DFT results

Task: estimate the r2SCAN result for Pt(Fe) in MnZnFe₄O₈ in F-43m (on 1 of 8 sublattice sites) (remark: doubtful: the average over energy may be far from the value at the Fermi level itself, and can even change the other way).
Answer: density of states within about 0.4 eV of the Fermi level 0.268 states/eV per atom and spin polarisation near the Fermi level -75.83 %